DFT results

Ga2In3As5 (010) (space group Cm), 6.4 Å thick film
functional: GGA-PBE
E_vac − E_VBM: 4.93 eV